Calculated properties

Task: estimate the r²SCAN+U with independent particles and HSE06's gap, where absorption reaches 1 per μm result for orthorhombic NaMnVO4 (Pnma, #62) (gap: HSE06, wavelength: 589, thickness: 500) (remark: by direct transitions alone, 0.03 eV above the indirect gap).
Answer: optical absorption edge taken at α = 1 μm⁻¹ 3.60 eV

Task: estimate the r²SCAN with independent particles and HSE06's gap, where absorption reaches 1 per μm result for monoclinic BaSiP2 (C2/c, #15) (gap: HSE06, wavelength: 589, thickness: 500) (remark: 0.76 eV above the gap).
Answer: optical absorption edge taken at α = 1 μm⁻¹ 2.19 eV

Task: estimate the r²SCAN with independent particles and HSE06's gap, where absorption reaches 1 per μm result for monoclinic HoTa3O9 (P2_1/m, #11) (gap: HSE06, wavelength: 589, thickness: 500) (remark: by direct transitions alone, 0.16 eV above the indirect gap).
Answer: optical absorption edge taken at α = 1 μm⁻¹ 5.11 eV

Task: estimate the r²SCAN+U with independent particles and HSE06's gap, where absorption reaches 1 per μm result for Ga4V2O9 (C2/m) (gap: HSE06, wavelength: 589, thickness: 500).
Answer: optical absorption edge taken at α = 1 μm⁻¹ 3.32 eV

Q: What does r²SCAN with independent particles and HSE06's gap, where absorption reaches 1 per μm give for hexagonal Sr3(BO3)P (P6_3/mmc, #194) (gap: HSE06, wavelength: 589, thickness: 500) (remark: by direct transitions alone, 0.46 eV above the indirect gap)?
A: The optical absorption edge taken at α = 1 μm⁻¹ is 3.38 eV.

Task: estimate the r²SCAN with independent particles and G0W0's gap, where absorption reaches 1 per μm result for rhombohedral Sr3Nb2O8 (R-3m, #166) (gap: G0W0, wavelength: 589, thickness: 500) (remark: 0.34 eV above the gap).
Answer: optical absorption edge taken at α = 1 μm⁻¹ 6.81 eV

Q: What does r²SCAN with independent particles and HSE06's gap, where absorption reaches 1 per μm give for Ca(SeCN)2 (C2/c) (gap: HSE06, wavelength: 589, thickness: 500) (remark: by direct transitions alone, 0.26 eV above the indirect gap)?
A: The optical absorption edge taken at α = 1 μm⁻¹ is 4.35 eV.

Task: estimate the r²SCAN+U with independent particles and HSE06's gap, where absorption reaches 1 per μm result for double perovskite lanthanum magnesium titanate (gap: HSE06, wavelength: 589, thickness: 500).
Answer: optical absorption edge taken at α = 1 μm⁻¹ 5.08 eV

Task: estimate the r²SCAN+U with independent particles and HSE06's gap, where absorption reaches 1 per μm result for tetragonal Cs2NiO2 (I4/mmm, #139) (gap: HSE06, wavelength: 589, thickness: 500) (remark: by direct transitions alone, 0.03 eV above the indirect gap).
Answer: optical absorption edge taken at α = 1 μm⁻¹ 4.23 eV

Task: estimate the r²SCAN with independent particles and HSE06's gap, where absorption reaches 1 per μm result for monoclinic GaAlS3 (Cc, #9) (gap: HSE06, wavelength: 589, thickness: 500).
Answer: optical absorption edge taken at α = 1 μm⁻¹ 3.45 eV

Q: What does r²SCAN with independent particles and G0W0's gap, where absorption reaches 1 per μm give for orthorhombic CaTiO3 (Pnma) (gap: G0W0, wavelength: 589, thickness: 500)?
A: The optical absorption edge taken at α = 1 μm⁻¹ is 4.29 eV.

Task: estimate the r²SCAN with independent particles and HSE06's gap, where absorption reaches 1 per μm result for trigonal Sr6N3Cl2F (P-3m1, #164) (gap: HSE06, wavelength: 589, thickness: 500) (remark: by direct transitions alone, 0.18 eV above the indirect gap).
Answer: optical absorption edge taken at α = 1 μm⁻¹ 2.98 eV

Q: What does r²SCAN with independent particles and HSE06's gap, where absorption reaches 1 per μm give for rhombohedral CaPtF6 (calcium hexafluoroplatinate) (R-3, #148) (gap: HSE06, wavelength: 589, thickness: 500)?
A: The optical absorption edge taken at α = 1 μm⁻¹ is 5.04 eV.

Q: What does r²SCAN with independent particles and HSE06's gap, where absorption reaches 1 per μm give for BaAg2GeS4 (I-42m) (gap: HSE06, wavelength: 589, thickness: 500) (remark: by direct transitions alone, 1.20 eV above the indirect gap)?
A: The optical absorption edge taken at α = 1 μm⁻¹ is 2.91 eV.

Q: What does r²SCAN with independent particles and HSE06's gap, where absorption reaches 1 per μm give for NaCl-type strontia (gap: HSE06, wavelength: 589, thickness: 500) (remark: by direct transitions alone, 0.09 eV above the indirect gap)?
A: The optical absorption edge taken at α = 1 μm⁻¹ is 4.89 eV.

Q: What does r²SCAN with independent particles and r²SCANh's gap, where absorption reaches 1 per μm give for triclinic Mg8Cd15SnS24 (P1, #1) (gap: own, wavelength: 589, thickness: 500) (remark: by direct transitions alone, 0.45 eV above the indirect gap)?
A: The optical absorption edge taken at α = 1 μm⁻¹ is 2.21 eV.

Q: What does r²SCAN with independent particles and HSE06's gap, where absorption reaches 1 per μm give for MgCdSe2 (P-4m2) (gap: HSE06, wavelength: 589, thickness: 500)?
A: The optical absorption edge taken at α = 1 μm⁻¹ is 2.48 eV.

Q: What does r²SCAN with independent particles and G0W0's gap, where absorption reaches 1 per μm give for TaBO4 (I41/amd) (gap: G0W0, wavelength: 589, thickness: 500) (remark: by direct transitions alone, 0.17 eV above the indirect gap)?
A: The optical absorption edge taken at α = 1 μm⁻¹ is 5.80 eV.

Q: What does r²SCAN with independent particles and r²SCANh's gap, where absorption reaches 1 per μm give for Ti16Sn8O47Se (Cm) (gap: own, wavelength: 589, thickness: 500) (remark: 0.58 eV above the gap)?
A: The optical absorption edge taken at α = 1 μm⁻¹ is 2.36 eV.

Task: estimate the r²SCAN with independent particles and HSE06's gap, where absorption reaches 1 per μm result for monoclinic Sr3WO6 (tristrontium tungstate) (P2_1/c, #14) (gap: HSE06, wavelength: 589, thickness: 500) (remark: by direct transitions alone, 0.37 eV above the indirect gap).
Answer: optical absorption edge taken at α = 1 μm⁻¹ 4.92 eV

Task: estimate the r²SCAN with independent particles and HSE06's gap, where absorption reaches 1 per μm result for orthorhombic copper cadmium germanium sulfide (gap: HSE06, wavelength: 589, thickness: 500).
Answer: optical absorption edge taken at α = 1 μm⁻¹ 1.83 eV

Task: estimate the r²SCAN+rVV10 with independent particles and HSE06's gap, where absorption reaches 1 per μm result for monoclinic La2N2S (C2/c, #15) (gap: HSE06, wavelength: 589, thickness: 500) (remark: by direct transitions alone, 0.20 eV above the indirect gap).
Answer: optical absorption edge taken at α = 1 μm⁻¹ 1.45 eV

Q: What does r²SCAN+U with independent particles and HSE06's gap, where absorption reaches 1 per μm give for rhombohedral Co15Sn(CO3)16 (R-3, #148) (gap: HSE06, wavelength: 589, thickness: 500) (remark: by direct transitions alone, 0.13 eV above the indirect gap)?
A: The optical absorption edge taken at α = 1 μm⁻¹ is 3.39 eV.

Task: estimate the r²SCAN with independent particles and G0W0's gap, where absorption reaches 1 per μm result for defect chalcopyrite manganese gallium selenide (gap: G0W0, wavelength: 589, thickness: 500).
Answer: optical absorption edge taken at α = 1 μm⁻¹ 3.11 eV